compound	case	theory	remark	ZPE(TS) − ZPE(adsorbed reactant) [eV]	change in zero-point energy from the separated reactants to the transition state [eV]	zero-point energy term in the adsorption energy of the pre-reaction complex [eV]	ZPE correction to the reaction energy (separated reactants → separated products) [eV]
a-SiO₂ surface with OH coverage of 4.1 nm⁻²	etch step (*O)SiF3 + H2S(g) → *OH + SiF3(SH)(g) (H2S breaking the last Si-O back bond; once the site has reacted with 2 HF), at the Si that starts bonded to F at 1.56, F at 1.57, F at 1.57 and O at 1.60 Å, whose 1.60 Å bond breaks, 1.45 nm² cell	r2SCAN+rVV10	one patch of a glass that a learned potential made; one site of one small amorphous model; the surface is metastable, as it has a lower form	-0.05	0.01	0.06	0.09